DFT results

FeSi-type osmium monosilicide
functional: r²SCAN
κL along the highest-κ direction at 300 K (r2SCAN, BTE): 17.08 W m-1 K-1

Al₂CTe (space group I-42d)
functional: r²SCAN
κL along the highest-κ direction at 300 K (r2SCAN, BTE): 22.65 W m-1 K-1